First-principles data

BiLiO₂ in P4mm was studied in PBE+D3(BJ), where its lowest optical phonon at the zone centre (negative if imaginary) equals 217.8 cm⁻¹, its mean electronic relative permittivity equals 6.620 and its long-wavelength refractive index (mean over directions) equals 2.573.
Within r2SCAN meta-GGA, BiLi₂Mg in P4/mmm is found to have a lowest optical phonon at the zone centre (negative if imaginary) of 124.3 cm⁻¹.
anatase-type zirconium oxide (-1% [001] uniaxial strain) was studied in DFT (PBEsol), where its lowest optical phonon at the zone centre (negative if imaginary) equals 130.6 cm⁻¹, its mean electronic relative permittivity equals 4.482, its long-wavelength refractive index (mean over directions) equals 2.117 and its birefringence (extraordinary less ordinary index) equals -0.047. Experimentally, unstrained ZrO2 (phase not stated) has an electronic permittivity of 4.84, a refractive index of 2.1 (at 633 nm) and a size of the birefringence of 0.07.
rutile (titania) (shear strain of +5.4% between the [110] and [001] directions) was studied in PET-OMAD-S+D3(BJ) (machine-learned potential), where its lowest optical phonon at the zone centre (negative if imaginary) equals -60.47 cm⁻¹.
Si₂TiW in P6̄m2 was studied in DFT (PBEsol), where its lowest optical phonon at the zone centre (negative if imaginary) equals 161.8 cm⁻¹.
Within GFN1-xTB (tight binding), ordered AlP₀.₂₅As₀.₇₅ in R3m is found to have a lowest optical phonon at the zone centre (negative if imaginary) of 39.85 cm⁻¹.
Within r2SCAN meta-GGA, TiHfCN in P4/mmm (+0.8% uniaxial strain along [001]) is found to have a lowest optical phonon at the zone centre (negative if imaginary) of 217.8 cm⁻¹.
Within PET-OMat-S (machine-learned potential), HfO₅W in I4mm is found to have a lowest optical phonon at the zone centre (negative if imaginary) of -168.4 cm⁻¹.
BaMn2HfO6 in R3 was studied in PET-OMat-S (machine-learned potential), where its lowest optical phonon at the zone centre (negative if imaginary) equals 117.0 cm⁻¹.
Hg2MgS2Se in I-4m2 was studied in PET-OMAD-S (machine-learned potential), where its lowest optical phonon at the zone centre (negative if imaginary) equals 20.66 cm⁻¹.
Within SevenNet-0 (machine-learned potential), La₄O₄SSe in P2/m is found to have a lowest optical phonon at the zone centre (negative if imaginary) of 82.73 cm⁻¹.
Within DFT (PBEsol), BGaP₂ in P3m1 is found to have a lowest optical phonon at the zone centre (negative if imaginary) of 115.4 cm⁻¹.
NiSi2 in Fm-3m (+1% biaxial strain in the (111) plane) was studied in GFN1-xTB (tight binding), where its lowest optical phonon at the zone centre (negative if imaginary) equals 169.2 cm⁻¹.
Within DFT (PBEsol), SnSi3O8 in Immm (-1.5% biaxial strain in the (010) plane) is found to have a lowest optical phonon at the zone centre (negative if imaginary) of 164.8 cm⁻¹, a mean electronic relative permittivity of 3.664 and a long-wavelength refractive index (mean over directions) of 1.914.
C₂SiTa in P3m1 was studied in MACE-MPA-0 (machine-learned potential), where its lowest optical phonon at the zone centre (negative if imaginary) equals -41.55 cm⁻¹.
Within DFT-LDA, ordered Cd₀.₅Zn₀.₅S in P6̄m2 is found to have a lowest optical phonon at the zone centre (negative if imaginary) of -26.57 cm⁻¹.
Within DFT (PBE), AlN in F-43m (+1.5% uniaxial strain along [111]) is found to have a lowest optical phonon at the zone centre (negative if imaginary) of 623.5 cm⁻¹, a mean electronic relative permittivity of 4.609, a long-wavelength refractive index (mean over directions) of 2.147 and a birefringence (extraordinary less ordinary index) of 0.014. Experimentally, unstrained AlN (P63mc) has a refractive index of 2.15 (at 413.3 nm). Experimentally, unstrained AlN (zinc blende, F-43m) has an electronic permittivity of 4.2.
C₂PbSi in P3m1 (-1.5% biaxial strain in (101̄0), no Poisson relaxation) was studied in DFT (PBE), where its lowest optical phonon at the zone centre (negative if imaginary) equals 134.2 cm⁻¹.
lithium bismuthide in P6₃/mmc (+2.4% [112̄0] uniaxial strain) was studied in vdW-DF-C09, where its lowest optical phonon at the zone centre (negative if imaginary) equals 35.50 cm⁻¹.
ordered GaAs₀.₅Sb₀.₅ in P3m1 was studied in r2SCAN meta-GGA, where its lowest optical phonon at the zone centre (negative if imaginary) equals 46.78 cm⁻¹.
Within PET-OMat-S (machine-learned potential), CdCu in Pm3̄m ((001) in-plane biaxial strain of +1%) is found to have a lowest optical phonon at the zone centre (negative if imaginary) of 150.1 cm⁻¹.
Within PET-OMAD-S (machine-learned potential), ordered Hf₀.₂₅Zr₀.₂₅Ti₀.₅N in Cmmm is found to have a lowest optical phonon at the zone centre (negative if imaginary) of 116.0 cm⁻¹.
ordered In₀.₅Al₀.₅N in P3m1 ((0001) in-plane biaxial strain of +1%) was studied in r2SCAN+D3(BJ), where its lowest optical phonon at the zone centre (negative if imaginary) equals 153.3 cm⁻¹, its mean electronic relative permittivity equals 5.591 and its long-wavelength refractive index (mean over directions) equals 2.364.
Al₂In in P3̄m1 was studied in DFT (PBEsol), where its lowest optical phonon at the zone centre (negative if imaginary) equals 36.02 cm⁻¹.
Within DFT (PBEsol), BaPtSi₃ in I4mm (uniaxial ε_[001] = -1.5%, ε_⊥ = 0) is found to have a lowest optical phonon at the zone centre (negative if imaginary) of 119.5 cm⁻¹.
ordered CdSe₀.₅Te₀.₅ in R3m was studied in PET-OMAD-S (machine-learned potential), where its lowest optical phonon at the zone centre (negative if imaginary) equals 28.14 cm⁻¹.
Ag₆AuCo₅ in P3m1 was studied in EAM (force field), where its lowest optical phonon at the zone centre (negative if imaginary) equals 22.85 cm⁻¹.
Within PET-OMAD-S (machine-learned potential), TaV4Mo in F-43m is found to have a lowest optical phonon at the zone centre (negative if imaginary) of 160.2 cm⁻¹.
P₂PbSn in R3m was studied in PBE+D3(BJ), where its lowest optical phonon at the zone centre (negative if imaginary) equals 35.13 cm⁻¹.
Within MACE-MPA-0 (machine-learned potential), BCCoSc in P4mm is found to have a lowest optical phonon at the zone centre (negative if imaginary) of 88.62 cm⁻¹.
Within r2SCAN meta-GGA, a free-standing 2D crystal of AgBiClP (in-plane ε_xx = ε_yy = +1%) is found to have a lowest optical phonon at the zone centre (negative if imaginary) of 22.74 cm⁻¹.
Within DFT (PBEsol), CNTaZr in P4/mmm is found to have a lowest optical phonon at the zone centre (negative if imaginary) of 176.6 cm⁻¹.